CsCl-type FeSi, (111) in-plane biaxial strain of -2%
functional: DFT (PBEsol)
volume: 10 Å³/atom

BaMgCuAs2 (space group I-4m2)
functional: DFT (r2SCAN)
volume: 23 Å³/atom

Ti5Ni3 (space group P4/mmm)
functional: PET-OMat-S (machine-learned potential)
volume: 14 Å³/atom

Mg3ZnTe4 (space group I-42m)
functional: DFT (PBEsol)
volume: 32 Å³/atom

ScV2B6 (space group P6/mmm)
functional: r2SCAN-L
volume: 8 Å³/atom

MgPb3S3Se (space group R3m)
functional: BEEF-vdW
volume: 26 Å³/atom

Ca2NBr (space group R-3m)
functional: DFT (r2SCAN)
volume: 20 Å³/atom

Ba2Cu2HfSeS4 (space group C2/m)
functional: DFT (r2SCAN)
volume: 23 Å³/atom

Ba3Ta2O8 (space group R-3m)
functional: MACE-MPA-0 (machine-learned potential)
volume: 18 Å³/atom

CaGe3S4 (space group Pm), (010) in-plane biaxial strain of -1.2%
functional: DFT-LDA
remark: doubtful: the cells may differ in a second way, such as a distortion that only some of them made, so their differences needn't come from the stated change
volume: 19 Å³/atom

W2CoRu5 (space group I4/mmm)
functional: hybrid DFT (HSE06)
volume: 13 Å³/atom

Ag3NbSe3Te (space group R3m)
functional: PET-OMAD-S (machine-learned potential)
volume: 29 Å³/atom

HfZr2 (space group P-62m)
functional: GAM
volume: 23 Å³/atom

AlTe (space group R-3m)
functional: rVV10
volume: 32 Å³/atom

MoAuSe4 (space group P2/m)
functional: HSE03
volume: 23 Å³/atom

K2TlPO4 (space group I-42m)
functional: HSEsol
volume: 17 Å³/atom

Ag2ScGaSe4 (space group I-4)
functional: DFT (r2SCAN)
volume: 26 Å³/atom

HfTiSb (space group P4/nmm)
functional: DFT-LDA
volume: 19 Å³/atom

Ta6SeS (space group Pm-3)
functional: OFR2
volume: 17 Å³/atom

CdHfAs2 (space group R-3m)
functional: hybrid DFT (HSE06)
volume: 22 Å³/atom

Hf3PtSe8 (space group P-3m1)
functional: r2SCAN+D3(BJ)
volume: 24 Å³/atom

Ba2CuNiGe6 (space group Amm2)
functional: hybrid DFT (HSE06)
volume: 21 Å³/atom

NaScTe2 (space group P6_3/mmc)
functional: DFT (PBEsol)
volume: 28 Å³/atom

HfNb2CN2 (space group I4mm)
functional: HSE12s+SOC
volume: 11 Å³/atom